When Heusler compound Ru2CrSi(110) surface (thickness t = 4.1 Å) is calculated with PBEsol (remark: not the ground state), the surface energy per unit area is 2.56 J/m^2. When orthorhombic IrWO4(010) surface (space group No. 65) (thickness t = 6.8 Å) is calculated with PET-MAD-S 1.6 (machine-learned potential), the surface energy per unit area is 1.24 J/m^2.